* clean Al(110) + 13.3 O/nm², recoil ejection of O from the surface, single recoil event of 10.72 eV, outermost O knocked outward at 0° to the surface normal, 2 O-Al bonds to the substrate, 0.90 nm² supercell at 0 K: r2SCAN molecular dynamics O restoring force (t = 4.86 fs) 5.55 eV/Å, O restoring force (t = 10.49 fs) 6.58 eV/Å, O restoring force (t = 16.59 fs) 5.42 eV/Å, O restoring force (t = 26.66 fs) 1.29 eV/Å, O restoring force (t = 39.33 fs) 1.00 eV/Å, O restoring force (t = 54.89 fs) 0.41 eV/Å